Q: What does r2SCAN on r2SCAN+rVV10 geometries give for a surface O atom (bonded to 2 Si, and to Al of the adsorbate; 1.3 Å below the adsorbate-free surface's top heavy atom) beside intact adsorbed AlMe2(OiPr) on SiO<sub>2</sub>(101) (α-cristobalite, 4.9 F nm⁻²) (adsorbed at a surface density of 0.61 × 10¹⁴ per cm²)?
A: The Bader charge of O (ground state) is -1.64 e and the Bader charge of O (with the core hole, counting its charge) is -0.94 e.

Task: estimate the hybrid DFT (HSE06) result for a Ge–O defect pair (Ge<sub>Ga</sub>–O<sub>i</sub>) in monoclinic Ga<sub>2</sub>O<sub>3</sub> (charge 0, spin 1/2, on the Ga site with 4 O at a mean 1.84 Å, about C1 symmetry, nucleus: Ga with 6 O at 1.94 to 2.10 Å, 2.9 Å from the atom with the most spin) (remark: this charge is never the stable one; the isotropic part lacks core polarization).
Answer: principal ⁶⁹Ga hyperfine value (smallest in size) -24.1 MHz, principal ⁶⁹Ga hyperfine value (middle in size) -24.7 MHz and principal ⁶⁹Ga hyperfine value (largest in size) -26.0 MHz

Task: estimate the DFT (r2SCAN) result for the Hf vacancy in HfZrO<sub>4</sub> (space group Pc, #7) (overall spin moment 1 μB when the defect charge is -3, 0 μB when it is -4) (remark: one charge is never the lowest (negative U); the carrier changes its orbital on the way; the host also self-traps holes; such barriers missed their lab check, and real ones can be far lower).
Answer: Marcus capture barrier (hole capture at charge -4) 0.01 eV

Task: estimate the DFT (r2SCAN) result for Mn on the Zr site in monoclinic ZrO<sub>2</sub> (overall spin moment 1 μB when the defect charge is +2, 2 μB when it is +1) (remark: the spin is unsure; may be a broken-symmetry spin state; one charge would lose its carrier to a band; such values missed their lab check).
Answer: effective phonon energy (charge +2, along the +2/+1 configuration coordinate) 29 meV, relaxation energy (charge +1, from the geometry of charge +2) 0.68 eV, Huang Rhys factor (charge +1, from the geometry of charge +2) 15, effective phonon energy (charge +1, along the +2/+1 configuration coordinate) 34 meV and emission width at 0 K (electron capture at charge +2) 0.44 eV